Simulation summary

According to r2SCAN+rVV10, one Ar atom in densified form of amorphous SiO2 (at rest in the lowest-energy site of one cell, centered 2.98 Å from the nearest atom of the pristine glass, shortest contact Ar–O 3.06 Å) (remark: the glass is a bond-switching model) has a highest harmonic eigenfrequency of the guest with the glass immobilised of 110 cm^-1, an ω_harm of the guest (2nd highest mode, fixed host) of 70 cm^-1 and a 3rd highest harmonic frequency of the guest (host atoms fixed) of 60 cm^-1.